Within DFT (LDA), YAl (Pm-3m) is found to have a N(E) within ~0.4 eV of EF of 0.440 states/eV per atom.